Simulation summary

tetragonal magnesium platinum palladium antimonide (MgPt4PdSb) [P4/mmm, tetragonal] was studied in MACE-MPA-0 (machine-learned potential), where its lowest zone-center optical phonon frequency (negative if imaginary) equals 65.98 cm-1.

Within SevenNet-0 (machine-learned potential), monoclinic Ru3AgCu4 intermetallic [Cm, monoclinic] is found to have a lowest zone-center optical phonon frequency (negative if imaginary) of -44.94 cm-1.

Within MACE-MPA-0 (machine-learned potential), tetragonal lanthanum ruthenium titanium oxide (La2RuTiO6) [P4/mmm, tetragonal] is found to have a lowest zone-center optical phonon frequency (negative if imaginary) of -126.2 cm-1.

orthorhombic ZrTaMo6 intermetallic [Amm2, orthorhombic] was studied in PBEsol, where its lowest zone-center optical phonon frequency (negative if imaginary) equals 143.1 cm-1.

Within MACE-MPA-0 (machine-learned potential), trigonal magnesium indium manganese chloride (MgInMnCl6) [P312, trigonal] is found to have a lowest zone-center optical phonon frequency (negative if imaginary) of 65.42 cm-1.

rhombohedral potassium iridium selenide (KIrSe2) [R-3m, rhombohedral] was studied in optB88-vdW, where its lowest zone-center optical phonon frequency (negative if imaginary) equals 108.4 cm-1.

Within PBEsol, monoclinic molybdenum palladium telluride (MoPdTe4) [P21/c, monoclinic] is found to have a lowest zone-center optical phonon frequency (negative if imaginary) of 61.24 cm-1.

rhombohedral Sc4Ru intermetallic [R-3m, rhombohedral] was studied in SevenNet-0 (machine-learned potential), where its lowest zone-center optical phonon frequency (negative if imaginary) equals 22.96 cm-1.

tetragonal yttrium indium gallium phosphide (Y2InGa2P5) [I4mm, tetragonal] was studied in MACE-MPA-0 (machine-learned potential), where its lowest zone-center optical phonon frequency (negative if imaginary) equals -155.0 cm-1.

Within SevenNet-0 (machine-learned potential), tetragonal Nb3Au5 intermetallic [P4/mmm, tetragonal] is found to have a lowest zone-center optical phonon frequency (negative if imaginary) of 42.47 cm-1.

tetragonal Mn4FePtPd4 intermetallic [P4mm, tetragonal] was studied in MACE-MPA-0 (machine-learned potential) (remark: not the ground state; doubtful: it relaxed to a cell whose proportions differ from the given one's by over 8%), where its lowest zone-center optical phonon frequency (negative if imaginary) equals 56.44 cm-1.

hexagonal lithium tantalum telluride (LiTaTe2) [P63/mmc, hexagonal] was studied in SevenNet-0 (machine-learned potential), where its lowest zone-center optical phonon frequency (negative if imaginary) equals 25.85 cm-1.

Within PET-OMat-S (machine-learned potential), rhombohedral molybdenum zirconium niobium nitride (MoZrNbN2) [R3m, rhombohedral] is found to have a lowest zone-center optical phonon frequency (negative if imaginary) of 25.68 cm-1.

tetragonal Ag9Cu intermetallic [P4/m, tetragonal] was studied in GFN1-xTB (tight binding), where its lowest zone-center optical phonon frequency (negative if imaginary) equals 67.23 cm-1.

Within PBEsol, orthorhombic ordered Si0.5Ge0.375Sn0.125 [Pmm2, orthorhombic] (+4.5% biaxial strain in the (010) plane, other dimensions held) is found to have a lowest zone-center optical phonon frequency (negative if imaginary) of 73.10 cm-1.

orthorhombic ordered Sn0.5Ge0.3Si0.2 [Imm2, orthorhombic] was studied in PET-MAD-S 1.6 (machine-learned potential), where its lowest zone-center optical phonon frequency (negative if imaginary) equals 41.89 cm-1.

orthorhombic nickel platinum silicide (NiPtSi4) [P21212, orthorhombic] was studied in MACE-MPA-0 (machine-learned potential), where its lowest zone-center optical phonon frequency (negative if imaginary) equals 92.21 cm-1.

cyclohexasulfur (S) (at 1.5 GPa) was studied in rev-vdW-DF2, where its lowest zone-center optical phonon frequency (negative if imaginary) equals 116.8 cm-1.

Within PBEsol, monoclinic lead copper fluoride (PbCuF4) [C2/m, monoclinic] is found to have a lowest zone-center optical phonon frequency (negative if imaginary) of 84.34 cm-1.

monoclinic hafnium vanadium nitride (Hf3VN) [C2/m, monoclinic] was studied in PET-OMAD-S (machine-learned potential), where its lowest zone-center optical phonon frequency (negative if imaginary) equals 51.56 cm-1.

Within rVV10, C4H2N2O4 [P21/c] (at 1.5 GPa) is found to have a lowest zone-center optical phonon frequency (negative if imaginary) of 95.60 cm-1.

orthorhombic tantalum molybdenum oxide (Ta2MoO8) [Cmm2, orthorhombic] was studied in CHGNet 0.3.0 (machine-learned potential), where its lowest zone-center optical phonon frequency (negative if imaginary) equals -169.0 cm-1.

Within r2SCAN, orthorhombic Lu3Si5N9O [Pbcm, orthorhombic] is found to have a lowest zone-center optical phonon frequency (negative if imaginary) of 36.55 cm-1.

Within PET-OMat-S (machine-learned potential), tetragonal Mn3CoPd2 intermetallic [P4/mmm, tetragonal] is found to have a lowest zone-center optical phonon frequency (negative if imaginary) of 96.92 cm-1.

rhombohedral Ga3In4As4Sb3 [R3m, rhombohedral] was studied in MACE-MPA-0 (machine-learned potential), where its lowest zone-center optical phonon frequency (negative if imaginary) equals 22.79 cm-1.

Within SevenNet-0 (machine-learned potential), Hf2CoSi2 [C2/m] is found to have a lowest zone-center optical phonon frequency (negative if imaginary) of 70.98 cm-1.

Within PBEsol, tetragonal Pd6NiBi intermetallic [P4/mmm, tetragonal] is found to have a lowest zone-center optical phonon frequency (negative if imaginary) of 77.51 cm-1.

tetragonal Co3Sn2Pd2Ni intermetallic [P-4m2, tetragonal] was studied in MACE-MPA-0 (machine-learned potential) (remark: doubtful: it relaxed to a cell whose proportions differ from the given one's by over 8%), where its lowest zone-center optical phonon frequency (negative if imaginary) equals 42.03 cm-1.

tetragonal Ta8Co intermetallic [I4/mmm, tetragonal] was studied in EAM (force field), where its lowest zone-center optical phonon frequency (negative if imaginary) equals 52.26 cm-1.

Within PBEsol, MgScIr4 [F-43m] is found to have a lowest zone-center optical phonon frequency (negative if imaginary) of -33.69 cm-1.

Within PET-MAD-S 1.6 (machine-learned potential), cubic beryllium magnesium sulfide (BeMg3S4) [P-43m, cubic] is found to have a lowest zone-center optical phonon frequency (negative if imaginary) of 132.8 cm-1.

cubic Cs2SiH6 [Fm-3m, cubic] was studied in GAM, where its lowest zone-center optical phonon frequency (negative if imaginary) equals 62.82 cm-1, its direction-averaged optical dielectric constant equals 2.937, its isotropically averaged refractive index n(λ → ∞) equals 1.714 and its n_e − n_o equals 0.000.